r²SCAN+SOC run on MgTaPt2 (No. 123), (110) surface, 6.1 Å slab (remark: doubtful: it includes the strain energy of another functional's geometry) finished: surface energy = 2.02 J/m2
HSE12 run on MgAg3Zn3 (No. 176), (10-10) surface, 13.0 Å slab (remark: doubtful: it includes the strain energy of another functional's geometry) finished: surface energy = 1.00 J/m2
r²SCAN+D3(BJ)+SOC run on Mg5YAg6 (No. 10), (001) surface, 7.1 Å slab finished: surface energy = 1.17 J/m2
PET-MAD-S 1.6 (machine-learned potential) run on MgPb3S2Se2 (No. 160), (11-20) surface, 10.3 Å slab finished: surface energy = 0.45 J/m2
DFT (PBEsol) run on Heusler ZrNi2Sn, (110) surface, 11.0 Å slab finished: surface energy = 1.69 J/m2
DFT (r2SCAN) run on PtCu3 (No. 139), (100) surface, 7.4 Å slab finished: surface energy = 1.89 J/m2
DFT (PBEsol) run on InAlPSb (No. 9), (010) surface, 12.7 Å slab finished: surface energy = 0.63 J/m2
SevenNet-l3i5 (machine-learned potential) run on Mn8Si (No. 139), (110) surface, 5.2 Å slab finished: surface energy = 2.75 J/m2